Compound	Space group	Case	Functional	Remark	Result
VNb3N4(11-20)	P3m1	4.7 Å thick film	DFT (PBEsol)	-	near-Fermi-level density of states (DOS, window half-width ≈ 0.2 eV) 0.384 states/eV per atom
HfRhCuZn	F-43m	(110) surface, 10.9 Å film	DFT-LDA	doubtful: it includes the strain energy of another functional's geometry	surface energy σ 1.90 J/m2
Ba8ZnGa2	C2/m	-	r2SCAN+D4	-	enthalpy of formation -0.18 eV atom⁻¹
Cu10MgSr	Pmmm	neutral Cu interstitial (Cu_i), pure-element reservoirs, 24-atom supercell	r2SCAN+SOC	doubtful: it includes the strain energy of another functional's geometry	ΔEf 0.19 eV
Pd2Ba4TeS	Imma	-	hybrid DFT (HSE06)	-	average distance d_avg from Te to the 6 nearest atoms 3.342 angstrom
Pd7AlGe2	I4/mmm	(100) surface, 8.0 Å film	DFT (r2SCAN)	-	avg. NN distance rNN 2.503 angstrom; slab thickness between the outermost nuclei 6.401 angstrom; separation of the closest pair of atoms 2.456 angstrom
AlRh5Ti4(101)	P4/mmm	5.7 Å thick film	hybrid DFT (HSE06)	-	computed bandgap energy 0.00 eV
TaS2	R-3m	Pt at the Ta position (Pt_Ta), 1 in every 8 substituted	DFT (r2SCAN)	-	near-Fermi-level density of states (DOS, window half-width ≈ 0.4 eV) 0.463 states/eV per atom